Calculated properties

We ran LC-ωPBE-D3(BJ)/SMD//B3LYP-D4 on aqueous-phase HF attack cleaving the Si–O linkage of a SiF3-OB(OH)2 cluster representing borosilicate glass (plus 3 explicit H2O, etchant conc. 1 M, proceeding associatively) (remark: this method missed its lab check) and found that its G_rel of the 4th TS (Si–O bond-breaking step, 25 °C, separated reactants as reference) is 11.7 kJ/mol and its free energy of the product complex with respect to the isolated reactants at 25 °C is -11.9 kJ/mol.

We ran r2SCAN-D4/SMD//B3LYP-D4 on the aqueous cleavage of the Si-N bond of SiF3-N(SiH3)2 (a cluster model of silicon nitride) by HO2⁻ (keeping its O-O bond) (plus 3 explicit H2O, etchant conc. 1 M, proceeding associatively) (remark: this method missed its lab check) and found that its G_rel of the 4th TS (Si–N bond-breaking step, 25 °C, separated reactants as reference) is -45.8 kJ/mol and its free energy of the product complex with respect to the isolated reactants at 25 °C is -82.3 kJ/mol.

When the aqueous cleavage of the Si-Si bond of Si(SiH3)F2-SiH3 (a cluster model of silicon) by water (helped by ethylenediamine) (3 further explicit waters, etchant at 1 mol/L, associative path) is calculated with ωB97M-V/C-PCM//B3LYP-D4 (remark: this method missed its lab check), the G_rel of the 4th TS (H transfer, 25 °C, zero at separated reactants) is -3.5 kJ/mol and the free energy of the product complex with respect to the isolated reactants at 25 °C is -142.1 kJ/mol.

When hydrolysis of the Si–O bond in the SiO2 cluster model Si(OSiH3)F2-OSiH3 by H2O in aqueous solution (associative pathway in pure water, 3 extra explicit H2O) is calculated with DLPNO-CCSD(T)/CBS//B3LYP-D4 plus ωB97M-V/SMD solvation (remark: this method missed its lab check), the G_rel of the 4th TS (Si–O bond-breaking step, 25 °C, separated reactants as reference) is 52.7 kJ/mol and the free energy of the product complex with respect to the isolated reactants at 25 °C is 34.4 kJ/mol.

We ran r2SCAN-D4/SMD//B3LYP-D4 on the aqueous cleavage of the Si-O bond of Si(OSi(OH)3)F2-OSi(OH)3 (a cluster model of SiO2) by F⁻ (plus 3 explicit H2O, etchant conc. 1 M, proceeding associatively) (remark: this method missed its lab check; in ωB97M-V/SMD it lies below a neighboring minimum, so is no barrier from that side) and found that its G_rel of the 4th TS (H transfer, 25 °C, zero at separated reactants) is 11.3 kJ/mol and its ΔG(TS5, Si-O breaking) at 25 °C relative to separated reactants is 15.1 kJ/mol.

We ran LC-ωPBE-D3(BJ)/SMD//B3LYP-D4 on the aqueous cleavage of the Si-Si bond of Si(SiH3)F2-SiH3 (a cluster model of silicon) by HF2⁻ (3 further explicit waters, etchant at 1 mol/L, associative path) (remark: this method missed its lab check; in ωB97M-V/SMD it lies below a neighboring minimum, so is no barrier from that side) and found that its free energy of TS4 (2 hydrogen transfers) relative to the isolated reactants at 25 °C is 42.2 kJ/mol.

We ran r2SCAN-D4/SMD//B3LYP-D4 on Si–N bond cleavage by aqueous HF2⁻ in the silicon nitride cluster model Si(NH2)2(OH)-N(SiH3)2 (plus 3 explicit H2O, etchant conc. 1 M, proceeding associatively) (remark: this method missed its lab check) and found that its G_rel of the 4th TS (Si–N bond-breaking step, 25 °C, separated reactants as reference) is 31.5 kJ/mol and its free energy of the product complex with respect to the isolated reactants at 25 °C is -59.5 kJ/mol.

When the cleavage of the Zr–O bond by H3PO4 in water for the Zr(OH)3-OZr(OH)3 cluster model of ZrO2 (explicit solvation by 3 further H2O, 1 mol dm⁻³ etchant, mechanism in which the metal first coordinates the new ligand) is calculated with ωB97M-V/SMD//B3LYP-D4 (remark: this method missed its lab check; no saddle was found, so a constrained structure stands in for it; includes the metal's uptake of water; the metal may hold too few waters; forms with a further bridge, which can be much lower, were left out), the G_rel of the 4th TS (Zr–O bond-breaking step, 25 °C, separated reactants as reference) is -68.4 kJ/mol.

We ran LC-ωPBE-D3(BJ)/SMD//B3LYP-D4 on water attack facilitated by H3PO4(aq) on the SiN_x model cluster Si(NH2)2(OH)-NHSiH3 with rupture of the Si–N bond (plus 3 explicit H2O, etchant conc. 1 M, proceeding associatively) (remark: this method missed its lab check) and found that its G_rel of the 4th TS (H transfer, 25 °C, zero at separated reactants) is -47.7 kJ/mol, its free energy of the adduct INT4 relative to the isolated reactants at 25 °C is -61.4 kJ/mol, its ΔG(TS5, Si-O breaking) at 25 °C relative to separated reactants is -22.6 kJ/mol, its ΔG(INT5, adduct) at 25 °C relative to separated reactants is -56.5 kJ/mol, its relative Gibbs energy of adduct IM6 at 25 °C (separated reactants = 0) is -24.9 kJ/mol and its Gibbs free energy of intermediate 7 (adduct) relative to the separated reactants at 25 °C is -40.8 kJ/mol.

We ran ωB97M-V/SMD//B3LYP-D4 on the reaction of the SiGe oxide model cluster GeF3-OSiH3 with HF and H3O⁺ in water that breaks the Ge–O bond (associative reaction path, 1 M etchant as a preformed complex, 3 added explicit waters) (remark: this method missed its lab check; the vibrations don't confirm a saddle) and found that its G_rel of the 4th TS (Ge–O bond-breaking step, 25 °C, separated reactants as reference) is 7.7 kJ/mol.

We ran ωB97M-V/SMD//B3LYP-D4 on the aqueous cleavage of the Si-Ge bond of SiH2(GeH3)-GeH3 (a cluster model of SiGe) by HF2⁻ (3 further explicit waters, etchant at 1 mol/L, associative path) (remark: this method missed its lab check) and found that its free energy of TS4 (2 hydrogen transfers) relative to the isolated reactants at 25 °C is 73.3 kJ/mol and its free energy of the product complex with respect to the isolated reactants at 25 °C is -53.1 kJ/mol.

When the oxidation by H2O2(aq) combined with H3O⁺ of the indium-arsenic bond in the In(OH)2(H2O)-AsH2 cluster used to model InAs (microsolvated by 3 additional waters, 1 M etchant with its components preassociated, oxidation via a stepwise route) is calculated with PBE0-D3(BJ)/SMD//B3LYP-D4 (remark: this method missed its lab check; the vibrations don't confirm a saddle; includes the metal's uptake of water; the metal may hold too few waters), the G_rel of the 4th TS (In–As bond-breaking step, 25 °C, separated reactants as reference) is -292.4 kJ/mol.

We ran r2SCAN-D4/SMD//B3LYP-D4 on the aqueous cleavage of the Si-N bond of Si(NH2)2(OH)-N(SiH3)2 (a cluster model of silicon nitride) by HF (3 further explicit waters, etchant at 1 mol/L, associative path) (remark: this method missed its lab check; in ωB97M-V/SMD it lies below a neighboring minimum, so is no barrier from that side) and found that its G_rel of the 4th TS (H transfer, 25 °C, zero at separated reactants) is -5.9 kJ/mol.

When the aqueous oxidation of the In-P bond of In(OH)2(H2O)-PH2 (a cluster model of InP) by H2O2 (3 further explicit waters, etchant at 1 mol/L, multistep oxidation) is calculated with LC-ωPBE-D3(BJ)/SMD//B3LYP-D4 (remark: this method missed its lab check; includes the metal's uptake of water; the metal may hold too few waters), the ΔG‡ of TS4 measured from the separated reactants (In–O bond-forming step, 25 °C) is -315.6 kJ/mol, the Gibbs energy of the fourth intermediate relative to the separated reactants (with the bond whole and a new group other than water on the metal after the oxidant has split, 25 °C) is -340.2 kJ/mol, the TS5 Gibbs energy minus the sum of the isolated reactant Gibbs energies (2 H transfers, T = 25 °C) is -305.3 kJ/mol, the Gibbs energy of the fifth intermediate relative to the separated reactants (with the bond whole and a new group other than water on the metal after the oxidant has split, 25 °C) is -313.0 kJ/mol, the Gibbs energy of the sixth activated complex (In-P cleavage) minus the summed Gibbs energies of the isolated reactants at 25 °C is -280.7 kJ/mol and the free energy of the product complex with respect to the isolated reactants at 25 °C is -333.0 kJ/mol.

We ran ωB97M-V/SMD//B3LYP-D4 on hydrolysis of the Si–O bond in the SiO2 cluster model SiF3-OSi(OH)3 by H2O in aqueous solution (associative pathway in pure water, 3 extra explicit H2O) (remark: this method missed its lab check) and found that its G_rel of the 4th TS (Si–O bond-breaking step, 25 °C, separated reactants as reference) is 24.8 kJ/mol and its free energy of the product complex with respect to the isolated reactants at 25 °C is 11.4 kJ/mol.

We ran LC-ωPBE-D3(BJ)/SMD//B3LYP-D4 on the aqueous cleavage of the Zn-O bond of Zn(OH)(H2O)2-OGa(OH)2(H2O) (a cluster model of an oxide of In, Ga, Zn or Sn, such as IGZO or ITO) by oxalic acid (3 further explicit waters, etchant at 1 mol/L, a path on which the metal first binds the new group) (remark: this method missed its lab check; includes the metal's uptake of water; the metal may hold too few waters; forms with a further bridge, which can be much lower, were left out) and found that its G_rel of the 4th TS (Zn–O bond-breaking step, 25 °C, separated reactants as reference) is -40.9 kJ/mol and its free energy of the product complex with respect to the isolated reactants at 25 °C is -65.2 kJ/mol.

We ran ωB97M-V/SMD//B3LYP-D4 on hydrolysis of the Si–N bond in the silicon nitride cluster model Si(NH2)F2-NHSiH3 by water in aqueous solution (associative pathway in pure water, 3 extra explicit H2O) (remark: this method missed its lab check) and found that its ΔG‡ of TS4 measured from the separated reactants (Si–O bond-forming step, 25 °C) is 8.8 kJ/mol, its free energy of the adduct INT4 relative to the isolated reactants at 25 °C is 0.9 kJ/mol, its TS5 Gibbs energy minus the sum of the isolated reactant Gibbs energies (2 H transfers, T = 25 °C) is 25.9 kJ/mol, its ΔG(INT5, adduct) at 25 °C relative to separated reactants is -45.0 kJ/mol, its Gibbs energy of the sixth activated complex (Si-N cleavage) minus the summed Gibbs energies of the isolated reactants at 25 °C is -24.5 kJ/mol and its free energy of the product complex with respect to the isolated reactants at 25 °C is -56.0 kJ/mol.

We ran LC-ωPBE-D3(BJ)/SMD//B3LYP-D4 on aqueous-phase scission of the tantalum–oxygen bond in TaO(OH)2-OTaO(OH)2 (a molecular model for Ta2O5) by H2O2 (whose oxygen–oxygen bond stays intact) (explicit solvation by 3 further H2O, 1 mol dm⁻³ etchant, mechanism in which the metal first coordinates the new ligand) (remark: this method missed its lab check; includes the metal's uptake of water; the metal may hold too few waters; forms with a further bridge, which can be much lower, were left out) and found that its free energy of TS4 (2 hydrogen transfers) relative to the isolated reactants at 25 °C is -53.6 kJ/mol, its Gibbs energy of the fourth intermediate relative to the separated reactants (with the bond whole and a new group other than water on the metal, 25 °C) is -95.5 kJ/mol, its ΔG(TS5, Ta-O breaking) at 25 °C relative to separated reactants is -41.2 kJ/mol and its free energy of the product complex with respect to the isolated reactants at 25 °C is -56.0 kJ/mol.